{"formula": "3C-SiC", "case": "P substitutional on C (PC), on 1 of 16 sublattice sites", "xc": "HSE06 hybrid DFT", "computed width of the largest electronic gap close to EF [eV]": 1.464, "computed gap between the highest occupied and lowest unoccupied levels [eV]": 0.000, "experiment": "undoped SiC (3C, F-43m): band gap 2.36 eV (300 K)"}
{"formula": "Al7GaTe4Se4", "case": "two-dimensional (2D) nanosheet", "xc": "DFT (PBE)", "computed energy gap [eV]": 1.53}
{"formula": "LaCuOSe", "sg": "P4/nmm", "case": "(100) face, 4.1 Å thick film", "xc": "rVV10", "computed energy gap [eV]": 0.92, "experiment": "bulk LaCuOSe (ZrCuSiAs type, P4/nmm): band gap 2.8 eV"}
{"formula": "TiGeO4", "sg": "Immm", "xc": "r2SCAN+rVV10", "remark": "doubtful: it includes the strain energy of another functional's geometry", "formation energy from the elements [eV/atom]": -2.51}
{"formula": "TiAu4", "sg": "C2/m", "case": "Mo substitutional on Ti (MoTi), on 1 of 6 sublattice sites", "xc": "r2SCAN meta-GGA", "D(E) averaged from about 0.4 eV below to about 0.4 eV above EF [states/eV per atom]": 0.506, "spin polarization near EF [%]": 22.35, "total spin moment ms of the cell [μ_B]": 3.335, "largest local magnetic moment (spin contribution) [μ_B]": 2.219}
{"formula": "As2Sb2Br5ClI6", "case": "sheet", "xc": "r2SCAN meta-GGA", "mean nearest-neighbour distance [Å]": 2.570, "thickness between the outermost atoms [Å]": 3.527, "lattice parameter a [Å]": 7.457, "lattice constant b [Å]": 12.97, "mean nearest-neighbour distance of Cl [Å]": 2.227, "mean nearest-neighbour distance of Br [Å]": 2.403}
{"formula": "MnFeB8", "sg": "P2/m", "case": "(110) surface, 10.0 Å film", "xc": "SevenNet-0 (machine-learned potential)", "surface energy [J/m2]": 1.65}
{"formula": "WMo", "case": "thin (001)-oriented layer, around 10 Å thick, {211} surface in the parent cubic setting, substitutional V on the outermost W sites", "xc": "DFT (PBE)", "D(E) averaged from about 0.2 eV below to about 0.2 eV above EF [states/eV per atom]": 0.890}